DFT results

At the transition-state theory on HSE06-D3(BJ)//r2SCAN+rVV10 with a CCSD(T) cluster correction level, the etch step (*Si)(*SiH)2SiH + HCl(g) → (*SiH)2SiHCl + *SiH (HCl breaking the Si-Si back bond) on hydrogen-terminated silicon (110) with one Si-H bond per top-layer atom (A$_{cell}$ = 1.25 nm²) (remark: r2SCAN+rVV10 missed its lab check on barriers) shows a log base 10 of the number of barrier crossings per second per open site from the gas at 25 °C and 1 Torr of -36.2, a log base 10 of the number of barrier crossings per second per open site from the gas at 250 °C and 1 Torr of -19.3, a log base 10 of the number of barrier crossings per second per open site from the gas at 600 °C and 1 Torr of -10.2 and a log base 10 of the per-second reaction rate constant of the adsorbed species at 25 °C of -29.5. According to transition-state theory on RPBE//r2SCAN+rVV10, the ligand transfer F* + NbCl5 → Cl* + NbFCl4, which hands Cl to a top Si atom (originally bonded to 3 O and 1 F) on α-cristobalite SiO2(101) with 4.9 F per nm² (1.63 nm² cell) (remark: r2SCAN+rVV10 missed its lab check on barriers; a higher saddle may lie on the way) has a log10 of the rate in s⁻¹ at which a free site reacts over the barrier with the gas at 1 Torr, 150 °C of -21.7, a log10 of the rate in s⁻¹ at which a free site reacts over the barrier with the gas at 1 Torr, 250 °C of -17.6 and a log10 of the rate in s⁻¹ at which a free site reacts over the barrier with the gas at 1 Torr, 350 °C of -14.8.